Calculated properties

- Au3 Pb1 (space group Pm3̄m, No. 221): vdW-DF elastic constant C44 11.55 GPa, Poisson's ratio (Hill) 0.444, polycrystalline longitudinal sound velocity 2.440 km s⁻¹, transverse wave speed c_T in a polycrystalline solid 0.774 km s⁻¹, Debye temperature from elastic constants 93.02 K